First-principles data

PBEsol on r²SCAN geometries run on m-HfO2(-111) fluorinated to 18.3 F atoms/nm², one impact of a neutral 50 eV Xe atom, incident along the normal, aimed at a point 0.1 Å from the highest Hf atom, on a line that passes 0.54 Å from F 1.8 Å above the top and 0.10 Å from Hf at the top, slab at 0 K, at the moment of the greatest force on the projectile (remark: not checked against measurements; one trajectory, not a mean) finished: PE vs. resting slab + distant projectile = 18.17 eV
RPBE on r²SCAN geometries run on SiO2 (amorphous, 1.4 free OH/nm²), one impact of a neutral 25 eV Ne atom, incident along the normal, aimed at a point 0.1 Å from the highest Si atom, on a line that passes 1.28 Å from O at the top and 1.96 Å from H 0.1 Å above the top, slab at 0 K, at the moment of the greatest force on the projectile (remark: not checked against measurements; one trajectory, not a mean; a learned potential made the glass) finished: PE vs. resting slab + distant projectile = 13.94 eV
PBEsol on r²SCAN geometries run on H-terminated Si(100)-(2×1) (one H per dimer atom), one impact of a neutral 25 eV Ne atom, incident along the normal, on a line that passes 1.92 Å from Si 1.2 Å below the top and 0.14 Å from Si 2.5 Å below the top, slab at 0 K, at the moment of the greatest force on the projectile (remark: not checked against measurements; one trajectory, not a mean) finished: PE vs. resting slab + distant projectile = 15.64 eV
RPBE on r²SCAN geometries run on bare amorphous Al2O3, one impact of a neutral 25 eV Ar atom, incident along the normal, aimed at a point 0.1 Å from the middle of the widest gap between the top atoms, on a line that passes 0.60 Å from O 1.6 Å below the top and 1.78 Å from Al 1.7 Å below the top, slab at 0 K, at the moment of the greatest force on the projectile (remark: not checked against measurements; one trajectory, not a mean; a learned potential made the glass) finished: PE vs. resting slab + distant projectile = 8.97 eV
RPBE on r²SCAN geometries run on bare W(100), one impact of a neutral 8 eV He atom, incident along the normal, on a line that passes 1.29 Å from W at the top and 1.64 Å from W at the top, slab at 0 K, at the moment of the greatest force on the projectile (remark: not checked against measurements; one trajectory, not a mean) finished: PE vs. resting slab + distant projectile = 4.20 eV
PBEsol on r²SCAN geometries run on bare Ru(0001), one impact of a neutral 15 eV Ar atom, incident along the normal, on a line that passes 0.77 Å from Ru at the top and 1.30 Å from Ru 2.0 Å below the top, slab at 0 K, at the moment of the greatest force on the projectile (remark: not checked against measurements; one trajectory, not a mean) finished: PE vs. resting slab + distant projectile = 9.38 eV
PBEsol on r²SCAN geometries run on (0001) face of β-Si3N4 carrying 6.0 NH2 and 6.0 NH groups per nm², with 5.3 HCl per nm² added, one impact of a neutral 25 eV Ar atom, incident along the normal, on a line that passes 1.56 Å from Cl 2.5 Å above the top and 0.60 Å from H 0.7 Å above the top, slab at 0 K, at the moment of the greatest force on the projectile (remark: not checked against measurements; one trajectory, not a mean) finished: PE vs. resting slab + distant projectile = 11.05 eV
r²SCAN+rVV10 on r²SCAN geometries run on bare TiN(100), one impact of a neutral 35 eV Ar atom, incident along the normal, aimed at a point 0.1 Å from the middle of the widest gap between the top atoms, on a line that passes 1.40 Å from N at the top and 1.58 Å from N at the top, slab at 0 K, at the moment of the greatest force on the projectile (remark: not checked against measurements; one trajectory, not a mean) finished: PE vs. resting slab + distant projectile = 16.58 eV